We ran DD-PBE0 on HSE06 geometries on a native O interstitial in ordered Hf₀.₅Zr₀.₅O₂ (#7) (polar orthorhombic phase, Hf and Zr in alternate (001) planes, charge -1, spin 1/2, about C1 symmetry, nucleus: Hf with 8 O at 2.05 to 2.33 Å, 4.32 Å from the atom with the most spin) (remark: this charge is never the stable one; the isotropic part lacks core polarization) and found that its A_iso(¹⁷⁷Hf) is 9.04 MHz and its ¹⁷⁷Hf anisotropic hyperfine parameter b (A∥ = a + 2b) is 3.88 MHz. When the removal of one surface atom as AlBr3(g) on Al(110) slab, initially bare, with Br surface coverage of 4.4 atoms per square nanometre (surface area of 0.90 nm² per cell) is calculated with rev-vdW-DF2//r2SCAN+rVV10 (remark: not checked against measurements; an upper bound), the ΔE_rem (minimum over sites found, any ligands supplied by the surface) is 1.75 eV. When aqueous [Mn(NO3)(H2O)5]⁺ (octahedral, sextet, ligand bound by 1 O; ligand, in any protonation state: nitrate) is calculated with B3LYP-D4/C-PCM with no outer waters, the highest harmonic vibrational frequency is 3832 cm^-1. We ran optB88-vdW//rev-vdW-DF2 on adsorbed Ti(HI)N on N/Ti-terminated TiN(100) (remark: the same calculation in rev-vdW-DF2 missed its lab check) and found that its energy of formation from Ti(s), HI(g), NH₃(g) and H₂(g) is 0.01 eV. We ran RPBE//rev-vdW-DF2 on the reaction Ir(EtCp)(cod)* → Ir(EtCp)* + cod* on Si-terminated IrSi(011) (axes b < a < c) (cod: 1,5-cyclooctadiene) (remark: the path may rise further; the barrier may be far too high, as the path may not begin at the reactant's lowest pose; only an estimate, as no saddle converged) and found that its TS energy vs. gas-phase reactant is 1.13 eV. When BuNH2 adsorbed on Mo(110), with half a layer of O in threefold hollows (2×1) (molecularly adsorbed at 0.89 per nm²) is calculated with vdW-DF2, the shortest bond length between an N atom of the adsorbate and an Mo atom of the surface is 2.44 angstrom. When the gas-phase reaction GeCl2(OH2) → GeCl2 + H2O is calculated with a collision-limit estimate on ωB97M(2)//PBE0-D3(BJ) (remark: not checked against measurements), the log10 of an upper bound on the high-pressure rate constant in s⁻¹ at 200 °C is 11.1, the log10 of an upper bound on the high-pressure rate constant in s⁻¹ at 300 °C is 12.1 and the log10 of an upper bound on the high-pressure rate constant in s⁻¹ at 400 °C is 12.7. We ran HSE06 on r2SCAN geometries on a Zn atom (neighbours O at 1.89 and 1.93 Å; H at 1.68 and 1.75 Å; nearest metal Ga at 3.15 Å; 1.68 Å from the defect) at an O vacancy holding two H (charge +1; as two H on metals; the missing O was bonded to 1 Ga and 2 Zn; nearest metals Zn at 1.8 Å, Ga at 2.2 Å, Zn at 2.5 Å, Zn at 3.3 Å and Ga at 3.7 Å) in amorphous InGaZnO4 of low density (5.53 g/cm³) (remark: a learned potential made the glass; the structure isn't a minimum in HSE06; the isotropic part lacks core polarization; this form is never the stable one in HSE06) and found that its isotropic value of the ⁶⁷Zn hyperfine A tensor is -65.1 MHz, its ⁶⁷Zn HFC tensor principal value of least magnitude is -52.3 MHz, its ⁶⁷Zn hyperfine tensor eigenvalue of second-largest magnitude is -63.3 MHz and its principal value of A(⁶⁷Zn) with the largest magnitude is -79.6 MHz. When the surface reaction CHCHC_ads → CCHC_ads + H_ads on Rh(111) with 4.0 × 10¹⁴ cm⁻² of preadsorbed C (in-plane cell area 1.01 nm²) is calculated with optB88-vdW//rev-vdW-DF2 (remark: the same calculation in rev-vdW-DF2 missed its lab check on clean surfaces' barriers; the layer rearranges into a higher form than its reference, and a lower one may exist), the activation energy from the adsorbed reactant is 0.84 eV, the reverse activation barrier from the separately adsorbed products is 0.46 eV and the TS energy shift, covered minus clean surface, gas-referenced is 0.58 eV. When an extra V atom in amorphous SiO2 (mean over cells' lowest sites) is calculated with DD-PBE0 on r2SCAN geometries (remark: not checked against measurements; a learned potential made the glass), the E(3+/2+) - E_VBM is 2.12 eV, the E(2+/+) - E_VBM is 6.06 eV and the E(+/0) - E_VBM is 6.86 eV. We ran HSE06 on V_Al-mediated Zn_Al diffusion in aluminum nitride (path: the lowest for long-range travel within one plane, charge -4) (remark: the pair may not be bound; a rival form or path lies close; not checked against measurements) and found that its lowest principal value of the elastic dipole difference, saddle point minus orientation-averaged ground state (positive = expansive) is -12.3 eV, its middle eigenvalue of ΔP = P_saddle − ⟨P_ground state⟩, with ⟨ ⟩ the average over orientations (positive for lattice expansion) is -0.3 eV and its largest principal value of the saddle-point elastic dipole tensor relative to the orientationally averaged ground-state dipole tensor (positive for lattice expansion) is 4.4 eV. We ran scalar-relativistic r2SCAN on an isolated neutral Br–Cs atom pair (lowest-energy spin-unrestricted solution found) (remark: spin-contaminated, so the true ground state's may differ) and found that its net number of unpaired electrons at 0.6 Å is 4. We ran r²SCAN on a B-on-Ga substitution neighboring interstitial H in gallium arsenide (charge 0, C3v symmetry, local vibrational mode: the 4th highest of 4) and found that its fraction of the mode's kinetic energy localized on the defect's B atom is 0.87, its fraction of the mode's kinetic energy localized on the defect's H atom is 0.07 and its angle between ⟨111⟩ and the displacement of the defect B atom is 1 degrees. We ran RPBE//r2SCAN+rVV10 on the reaction C4H9S* + NH3 → BuSH + NH2* at a full inhibitor layer of butanethiol (bound by BuSH → C4H9S* + ½ H2; 5.7 per nm²) on bare Ru(0001) (1.57 nm² cell) (remark: r2SCAN+rVV10 missed its lab check on layers' densities and losses; a higher saddle may lie on the way) and found that its transition-state energy referenced to the reactants at infinite separation is 2.36 eV. We ran r2SCAN-D4/SMD//B3LYP-D4 on the breaking of the Si-O bond of Si(OH)₃-OH with NH₃ as the aqueous etchant (plus 3 explicit H2O, etchant conc. 1 M, proceeding associatively) (remark: this method missed its lab check) and found that its ΔG of the reactant complex vs. separated reactants (25 °C) is 4.3 kJ/mol, its Gibbs free energy of the first transition state (Si-N bond formation) relative to the separated reactants at 25 °C is 53.6 kJ/mol, its free-energy difference at 25 °C (first intermediate, an adduct, minus separated reactants) is 39.2 kJ/mol, its free energy of intermediate 2 (an adduct) with respect to the isolated reactants at 25 °C is 94.0 kJ/mol and its product-complex free energy at 25 °C, referenced to the free reactants is 44.4 kJ/mol. When an O atom (neighbours Zn at 1.92 Å (which has 4 O), Zn at 1.97 Å (4 O), Zn at 1.98 Å (4 O), Zn at 1.99 Å (4 O)) in amorphous In-Ga-Zn-O (In:Ga:Zn = 1:1:4) (melt-quench model no. 2, without defects, 1 eV smearing, energy calibration from the experimental ZnO peak position) is calculated with r2SCAN with half a core hole (remark: not checked against measurements; a learned potential made the glass), the maximum cross-section σ_max of the 1st of 3 O K-edge absorption peaks is 1.23 Mb, the σ_peak (O K-edge, 2nd of 3 peaks) is 0.94 Mb and the O K-edge XAS peak height (absolute cross section, 3rd of 3 peaks) is 0.64 Mb.